Calculated properties

Na2BeTiS4 (I-4, no. 82) | r2SCAN | electronic band gap at the r2SCAN level without SOC: 2.47 eV
Mg7Pd (R-3m) | r2SCAN | Pd 4d partial density of states at the Fermi level per eV per Pd atom: 0.088
Co2Ni6Ir (C2/m) | r2SCAN | minimum Co–Ni interatomic distance: 2.44 Å | shortest Ni–Ni distance: 2.46 Å | minimum Ni–Ir interatomic distance: 2.51 Å
Mg8Ag2In (Imm2) | r2SCAN | average QTAIM charge of Mg: 1.33 e | average QTAIM charge of Ag: -3.66 e | average QTAIM charge of In: -3.30 e
NaPO2F2 (P-1, no. 2) | r2SCAN | volume per atom: 14.3 Å^3/atom
TlAgRe2O8 (C2/m) | r²SCAN+rVV10 | minimum Re–O interatomic distance: 1.73 Å | minimum Ag–O interatomic distance: 2.42 Å | minimum Tl–O interatomic distance: 2.76 Å
SmAgAs2 (Pnma, no. 62) | r2SCAN | shortest As–As distance: 2.58 Å | minimum Ag–As interatomic distance: 2.77 Å | minimum Sm–As interatomic distance: 2.99 Å
Sc9ZrAl2 (P4/mmm, no. 123) | r2SCAN | volume per atom: 22.7 Å^3/atom
Y3Rh4Ge4 (Immm, no. 71) | r2SCAN | minimum Rh–Ge interatomic distance: 2.52 Å | minimum Y–Ge interatomic distance: 2.93 Å
TiFeRhAl (F-43m, no. 216) | r2SCAN | electron effective mass: 0.72 m0
Tl4SeIF (P21/m, no. 11) | r²SCAN+rVV10 | number of 5p electrons per iodine atom in filled states: 5.2 | band center ε_5p − E_VBM of occupied I states: -2.29 eV | number of 2p electrons per fluorine atom in filled states: 5.6 | band center ε_2p − E_VBM of occupied F states: -4.90 eV
LiTiO2 (Fddd, no. 70) | r²SCAN+U | modulus of rigidity: 91.5 GPa | Young's modulus of elasticity: 224 GPa | negative ratio of transverse to axial strain: 0.23 | ρ_calc: 3.95 g/cm³ | bulk modulus B: 122 GPa | universal elastic anisotropy (AU): 0.86 [experiment: LiTiO2 (Fm-3m): density = 3.8 g/cm³ (powder, cubic, disordered Li and Ti)]